First-principles data

With SCAN, we obtain for Ga2SeS4 in I4/m, tetragonal (remark: doubtful: it includes the strain energy of another functional's geometry) an energy of mixing ΔE_mix (reference states: Ga2Se5 and Ga2S5, both in space group I4/m) of -97.16 meV per atom.
With LC-ωPBE, we obtain for Ga2Se3S2 in Cm (remark: doubtful: it includes the strain energy of another functional's geometry) an energy of mixing ΔE_mix (reference states: Ga2Se5 and Ga2S5, both in space group I4/m) of -74.08 meV per atom.